Simulation summary

r²SCAN predicts that BaYAuSi3 (space group No. 69) has a states at the Fermi level per eV per atom of its element (Ba 5d) of 0.55, a states at the Fermi level per eV per atom of its element (Y 4d) of 1.06, a states at the Fermi level per eV per atom of its element (Au 5d) of 0.075 and a states at the Fermi level per eV per atom of its element (Si 3p) of 0.16.
r²SCAN predicts that Mg4Pd3Au2 (space group No. 12) has a states at the Fermi level per eV per atom of its element (Pd 4d) of 0.17 and a states at the Fermi level per eV per atom of its element (Au 5d) of 0.047.
r²SCAN predicts that V2Co3Pt (space group No. 65) has a states at the Fermi level per eV per atom of its element (V 3d) of 0.81, a states at the Fermi level per eV per atom of its element (Co 3d) of 0.55 and a states at the Fermi level per eV per atom of its element (Pt 5d) of 0.31.
r²SCAN predicts that Sr2Au4Ge3As (space group No. 115) has a states at the Fermi level per eV per atom of its element (Sr 4d) of 0.32, a states at the Fermi level per eV per atom of its element (Au 5d) of 0.13, a states at the Fermi level per eV per atom of its element (Ge 4s) of 0.057, a states at the Fermi level per eV per atom of its element (Ge 4p) of 0.54, a states at the Fermi level per eV per atom of its element (As 4s) of 0.065 and a states at the Fermi level per eV per atom of its element (As 4p) of 0.42.
r²SCAN predicts that NaCl-type PaN has a states at the Fermi level per eV per atom of its element (Pa 6d) of 0.22, a states at the Fermi level per eV per atom of its element (Pa 5f) of 0.85 and a states at the Fermi level per eV per atom of its element (N 2p) of 0.014.
r2SCAN+rVV10 gives CaP15 (space group P-1) a states at the Fermi level per eV per atom of its element (Ca 3d) of 0.28 and a states at the Fermi level per eV per atom of its element (P 3p) of 0.21.
r²SCAN gives Cu2TiAl (space group No. 194) a states at the Fermi level per eV per atom of its element (Cu 3d) of 0.092, a states at the Fermi level per eV per atom of its element (Ti 3d) of 0.99 and a states at the Fermi level per eV per atom of its element (Al 3p) of 0.26.
r²SCAN predicts that NiPt3 (space group No. 44) has a states at the Fermi level per eV per atom of its element (Ni 3d) of 0.70 and a states at the Fermi level per eV per atom of its element (Pt 5d) of 0.92.
r²SCAN gives Sr3Pd6PtB2 (space group No. 166) a states at the Fermi level per eV per atom of its element (Sr 4d) of 0.17, a states at the Fermi level per eV per atom of its element (Pd 4d) of 0.10, a states at the Fermi level per eV per atom of its element (Pt 5d) of 0.13 and a states at the Fermi level per eV per atom of its element (B 2p) of 0.29.
r²SCAN predicts that La2Rh2In (space group No. 127) has a states at the Fermi level per eV per atom of its element (La 5d) of 0.50, a states at the Fermi level per eV per atom of its element (La 4f) of 0.071, a states at the Fermi level per eV per atom of its element (Rh 4d) of 0.38, a states at the Fermi level per eV per atom of its element (In 5s) of 0.048 and a states at the Fermi level per eV per atom of its element (In 5p) of 0.45.
r²SCAN predicts that NpFe2Si2 (space group No. 139) has a states at the Fermi level per eV per atom of its element (Np 6d) of 0.26, a states at the Fermi level per eV per atom of its element (Np 5f) of 0.49, a states at the Fermi level per eV per atom of its element (Fe 3d) of 0.56 and a states at the Fermi level per eV per atom of its element (Si 3p) of 0.095.
r²SCAN gives Ti3ZnC (space group No. 221) a states at the Fermi level per eV per atom of its element (Ti 3d) of 0.93, a states at the Fermi level per eV per atom of its element (Zn 3d) of 0.025 and a states at the Fermi level per eV per atom of its element (C 2p) of 0.042.
r²SCAN gives ScZn11 (space group I41/amd) a states at the Fermi level per eV per atom of its element (Sc 3d) of 0.86 and a states at the Fermi level per eV per atom of its element (Zn 3d) of 0.005.
r²SCAN predicts that Sc5SnSe4 (space group No. 87) has a states at the Fermi level per eV per atom of its element (Sc 3d) of 0.83, a states at the Fermi level per eV per atom of its element (Sn 5s) of 0.006, a states at the Fermi level per eV per atom of its element (Sn 5p) of 0.15 and a states at the Fermi level per eV per atom of its element (Se 4p) of 0.057.
r²SCAN gives FeRuRh2 (space group No. 139) a states at the Fermi level per eV per atom of its element (Fe 3d) of 0.66, a states at the Fermi level per eV per atom of its element (Ru 4d) of 1.23 and a states at the Fermi level per eV per atom of its element (Rh 4d) of 0.75.
r²SCAN predicts that La5Fe2Al3 (space group Cmcm) has a states at the Fermi level per eV per atom of its element (La 5d) of 0.83, a states at the Fermi level per eV per atom of its element (La 4f) of 0.093, a states at the Fermi level per eV per atom of its element (Fe 3d) of 0.68 and a states at the Fermi level per eV per atom of its element (Al 3p) of 0.39.
r²SCAN gives Co10SnB3 (space group No. 225) a states at the Fermi level per eV per atom of its element (Co 3d) of 1.21, a states at the Fermi level per eV per atom of its element (Sn 5s) of 0.050, a states at the Fermi level per eV per atom of its element (Sn 5p) of 0.19 and a states at the Fermi level per eV per atom of its element (B 2p) of 0.15.
r2SCAN+rVV10 gives InSnSe (space group No. 139) a states at the Fermi level per eV per atom of its element (In 5s) of 0.23, a states at the Fermi level per eV per atom of its element (In 5p) of 0.088, a states at the Fermi level per eV per atom of its element (Sn 5s) of 0.051, a states at the Fermi level per eV per atom of its element (Sn 5p) of 0.32 and a states at the Fermi level per eV per atom of its element (Se 4p) of 0.18.
r²SCAN predicts that Ba2Sr2In2N (space group No. 141) has a states at the Fermi level per eV per atom of its element (Ba 5d) of 0.63, a states at the Fermi level per eV per atom of its element (Sr 4d) of 0.31, a states at the Fermi level per eV per atom of its element (In 5s) of 0.013, a states at the Fermi level per eV per atom of its element (In 5p) of 1.04 and a states at the Fermi level per eV per atom of its element (N 2p) of 0.16.
r²SCAN predicts that Sr2RhPt3Sn4 (space group No. 115) has a states at the Fermi level per eV per atom of its element (Sr 4d) of 0.43, a states at the Fermi level per eV per atom of its element (Rh 4d) of 1.16, a states at the Fermi level per eV per atom of its element (Pt 5d) of 0.33, a states at the Fermi level per eV per atom of its element (Sn 5s) of 0.040 and a states at the Fermi level per eV per atom of its element (Sn 5p) of 0.46.
r²SCAN gives ThNi4Cd (space group No. 216) a states at the Fermi level per eV per atom of its element (Th 6d) of 0.11, a states at the Fermi level per eV per atom of its element (Th 5f) of 0.077, a states at the Fermi level per eV per atom of its element (Ni 3d) of 0.47 and a states at the Fermi level per eV per atom of its element (Cd 4d) of 0.004.
r²SCAN predicts that MgCo2Al9 (space group No. 191) has a states at the Fermi level per eV per atom of its element (Co 3d) of 0.44 and a states at the Fermi level per eV per atom of its element (Al 3p) of 0.16.
r²SCAN gives BaRuIrSi2 (space group No. 119) a states at the Fermi level per eV per atom of its element (Ba 5d) of 0.31, a states at the Fermi level per eV per atom of its element (Ru 4d) of 0.51, a states at the Fermi level per eV per atom of its element (Ir 5d) of 0.24 and a states at the Fermi level per eV per atom of its element (Si 3p) of 0.20.
r²SCAN gives La3Zn2Si3 (space group No. 63) a states at the Fermi level per eV per atom of its element (La 5d) of 1.15, a states at the Fermi level per eV per atom of its element (La 4f) of 0.10, a states at the Fermi level per eV per atom of its element (Zn 3d) of 0.019 and a states at the Fermi level per eV per atom of its element (Si 3p) of 0.30.